First-principles data

WC gives Cu3 Ni1 in #139 (+1% uniaxial strain along [100]) a calculated bandgap energy of 0.00 eV. Experimentally, unstrained Cu0.75Ni0.25 (alloy, Fm-3m) has a band gap of 0 eV (metallic, no gap).

DFT-PBEsol gives chalcopyrite CuInTe2 (+1.5% biaxial strain in the (100) plane, other dimensions held) a calculated bandgap energy of 0.00 eV. Experimentally, unstrained CuInTe2 (chalcopyrite, I-42d) has a band gap of 0.98 eV.

GW (G0W0@PBE) gives wurtzite MgS (+0.8% biaxial strain in the (0001) plane) a calculated bandgap energy of 5.00 eV.

DFT-PBE predicts that Au1 Cu1 Sn8 in #21 (+1% uniaxial strain along [100]) has a calculated bandgap energy of 0.00 eV.

DFT-PBE gives Si7 Sn1 in #215 (-1% biaxial strain in the (001) plane) (remark: doubtful: the gap is so narrow that the bands may be crossed or inverted) a calculated bandgap energy of 0.14 eV.

PBEsol+D3(BJ) predicts that Hg1 Se3 Sn1 in #156 (+3.6% uniaxial strain along [11-20], other dimensions held) has a calculated bandgap energy of 0.00 eV.

PW91 predicts that Al1 O3 Y1 in #167 (+0.5% biaxial strain in the (0001) plane) has a calculated bandgap energy of 5.03 eV.

HSE06@PBE predicts that h-BN-type MgO (+0.75% uniaxial strain along [0001]) has a calculated bandgap energy of 4.83 eV. In the lab, unstrained MgO (magnesia, Fm-3m) shows a band gap of 7.8 eV.

PBE0@PBE predicts that CdSSe4 in Pmn21 has a calculated bandgap energy of 2.12 eV.

SCAN predicts that Cu1 H2 K1 Te2 in #6 has a calculated bandgap energy of 1.13 eV.

DFT (r2SCAN) gives Ge1 Si2 Sr1 in #123 (at 0.5 GPa) a calculated bandgap energy of 0.00 eV.

PBE+D3(BJ) predicts that B3 Ga1 N3 P1 in #156 (on the lattice of AlB3N3P) has a calculated bandgap energy of 0.00 eV.

HSE06+D3(BJ) gives Ge1 Mg4 N8 Si2 Sn1 in #1 (-1% uniaxial strain along [001]) a calculated bandgap energy of 4.10 eV.

HSE03 predicts that Hf1 O4 Zr1 in #5 has a calculated bandgap energy of 5.78 eV.

optB88-vdW predicts that Bi2 Pb1 Te4 in #119 has a calculated bandgap energy of 0.00 eV. Experiment gives Bi2 Pb1 Te4 (phase not stated) a band gap of 0.2 eV (approximate).

DFT (LDA) gives cubic ReO3 in #221 a calculated bandgap energy of 0.00 eV. When it is measured, the band gap is 0 eV (metallic, no gap).

DFT (r2SCAN) predicts that 1T-SnSe2 in #164 has a calculated bandgap energy of 0.61 eV. When SnSe2 (P-3m1) is measured, the band gap is 1.03 eV (n-type).

DFT (r2SCAN) gives Cs1 I6 Rb1 Sr2 in #123 (at 2 GPa) a calculated bandgap energy of 4.26 eV.

PBE0@PBE predicts that S3 Se1 W2 in #164 (+2.4% biaxial strain in the (0001) plane) has a calculated bandgap energy of 1.75 eV.

HSE06@PBE predicts that Lu1 Rb1 Se2 in #166 (+2.25% shear strain between [11-20] and [1-100]) has a calculated bandgap energy of 2.85 eV.

GW (G0W0@PBE) gives wurtzite GaN in #186 a calculated bandgap energy of 3.13 eV. Experimentally, GaN (P63mc) has a band gap of 3.39 eV (300 K).

WC gives Fe1 H1 Se2 in #63 a calculated bandgap energy of 0.00 eV.

HSEsol predicts that Ge2 Sb2 Se5 in #8 (+1.6% biaxial strain in the (010) plane) has a calculated bandgap energy of 0.28 eV.

hybrid DFT (HSE06) gives Cl1 Cs1 Ge1 I2 in #47 a calculated bandgap energy of 2.40 eV.